At the DFT (PBE) level, BaCaMn2O6 (space group P4/mmm) (remark: not the ground state; doubtful) shows a density of states within about 0.2 eV of the Fermi level of 0.264 states/eV per atom and a spin polarisation near the Fermi level of 93.91 %. At the DFT (PBEsol) level, CoNb3S6 (space group P6322) (-3% biaxial strain in the (0001) plane) shows a density of states within about 0.4 eV of the Fermi level of 0.464 states/eV per atom, an energy relative to the unstrained cell of 26.18 meV/atom and a mean in-plane stress, positive in tension of -8.811 GPa. According to DFT (PBEsol), As2Ga2In3P3 (space group Imm2) ((001)-plane biaxial strain: +0.5%) has an energy relative to the unstrained cell of 0.324 meV/atom and a mean in-plane stress, positive in tension of 0.473 GPa. According to DFT (PBEsol), CsPbI3 (space group Pm-3m) (on the lattice of CsPbBr3) has a bulk modulus of 39 GPa. Measurements on unstrained CsPbI3 (orthorhombic Pnma) find a bulk modulus of 27.7 GPa (298 K, synchrotron XRD). At the DFT (PBE) level, Nb2Se5 (space group I4/mmm) shows a volume of 40.7 Å³ per atom. At the PET-OMat-S (machine-learned potential) level, MoNbSi6W (space group I4mm) shows a volume of 14.0 Å³ per atom. According to DFT (PBEsol), NiCu2 (space group Immm) has a density of states within about 0.2 eV of the Fermi level of 0.586 states/eV per atom and a mean Fermi velocity of 4.524 10⁵ m/s. At the PET-MAD-S 1.6 (machine-learned potential) level, ScZn2Te3H (space group P-6m2) shows a bulk modulus of 63 GPa. According to r²SCAN+D3(BJ), Bi2Sb4SeTe8 (space group Cm) (remark: doubtful) has a mean electron mass of 0.15 electron masses. According to PBE0, fluorite O2Th has a computed band gap of 6.87 eV. Experiment gives it an optical gap of 6.0 eV (approximate value). At the SevenNet-0 (machine-learned potential) level, Ta6Mo (space group C2/m) (+2% uniaxial strain along [010]) shows a volume of 17.9 Å³ per atom. According to DFT-LDA, AlGa3P3Sb (space group P3m1) (remark: doubtful) has an elastic constant C44 of 32.97 GPa, a Poisson's ratio (Hill average) of 0.395, a Vickers hardness (empirical estimate) of 2.527 GPa, a longitudinal speed of sound in a polycrystal of 4.756 km/s, a transverse speed of sound in a polycrystal of 1.982 km/s and an elastic Debye temperature of 238.3 K. According to vdW-DF-cx, Au2InSb (space group P-6m2) has a volume of 22.9 Å³ per atom. At the DFT (PBEsol) level, BaHf2O6Sr (space group Fm-3m) shows a lowest optical phonon at the zone centre (negative if imaginary) of -127.4 cm⁻¹. At the DFT (PBEsol) level, CdCu2S4Ti (space group I-42m) ((110)-plane biaxial strain: -0.75%) (remark: without LO-TO splitting) shows a top optical phonon of 416 cm⁻¹. According to revPBE+D3(BJ), a sheet of AlGaIn2Se6 (isotropic in-plane strain of +3%) has a mean electron mass of 0.34 electron masses. According to PET-OMat-S (machine-learned potential), MgN2Sn (space group P3m1) has a lowest optical phonon at the zone centre (negative if imaginary) of 128.7 cm⁻¹. According to r²SCAN+rVV10, CoLa2PdSi4 (space group Amm2) has a density of states within about 0.2 eV of the Fermi level of 0.325 states/eV per atom. According to DFT (PBE), O8TiZr3 (space group Amm2) (ε = -1.5% along [100], all other strain components zero) (remark: doubtful) has a mean electron mass of 2.46 electron masses. According to DFT (PBE), Ba2ZrTaO6 (space group P4/mmm) (+1% uniaxial strain along [100]) has a lattice constant c of 8.357 Å, a density of 7.282 g/cm³, a mean distance to the nearest neighbour of 2.244 Å, a shortest distance from O to its first shell of neighbours of 2.027 Å, a longest distance from O to its first shell of neighbours of 2.152 Å and a mean transverse strain of -0.217 %. At the r2SCAN meta-GGA level, Na2O5Si2 (space group Ccc2) ((001)-plane biaxial strain: +0.5%) shows a mean electron mass of 0.52 electron masses. At the DFT (PBE) level, AlAsInSb (space group Pmm2) shows an energy of formation of -0.22 eV per atom. At the PBEsol+D3(BJ) level, Na3SbS4 (space group I-43m) shows a hole mass (harmonic mean over directions) of 0.951 m_e. According to DFT (PBE), MgGeO3 (space group R32) (-0.8% biaxial strain in the (11-20) plane) has a mean electron mass of 0.30 electron masses.